First-principles data

(1 1 0) Al1 Ca1 Mg1 N4 P1 surface [I-4, #82] by DFT-r2SCAN (remark: may be polar) → E<sub>surf</sub> 2.20 J/m2
(2 0 1) Cd6 Mg14 Se35 Te1 Zn14 surface [Cm, #8] by DFT-r2SCAN (remark: may be polar) → E<sub>surf</sub> 0.49 J/m2
(20-21) Cu1 K1 Pt4 surface [P-6m2, #187] by DFT-r2SCAN → E<sub>surf</sub> 1.32 J/m2
(2 0 -1) B1 Li1 O6 Si2 surface [C2, #5] by DFT-r2SCAN → E<sub>surf</sub> 0.88 J/m2
Mg3TeSe2 [P-3m1], (01-12) surface by DFT-r2SCAN → E<sub>surf</sub> 0.31 J/m2
(01-11) F36 K1 Na11 Rh6 surface [P3, #143] by DFT-r2SCAN → E<sub>surf</sub> 0.33 J/m2
Al4RhF15 [R32], (10-11) surface by DFT-r2SCAN (remark: may be polar) → E<sub>surf</sub> 1.18 J/m2
(1 0 0) As2 La1 Li3 surface [Pmn2<sub>1</sub>, #31] by DFT-r2SCAN → E<sub>surf</sub> 0.71 J/m2
(0 1 0) Ba1 Mg2 O3 surface [Immm, #71] by DFT-r2SCAN → E<sub>surf</sub> 1.02 J/m2
(1 1 0) Ag1 Cd1 In2 O12 V3 surface [C2/c, #15] by DFT-r2SCAN → E<sub>surf</sub> 0.56 J/m2
Cu6BN [P-3m1], (0001) surface by DFT-r2SCAN → E<sub>surf</sub> 0.06 J/m2
(1 1 0) O12 Sb4 Si3 surface [I-43d, #220] by r²SCAN+rVV10 → E<sub>surf</sub> 1.00 J/m2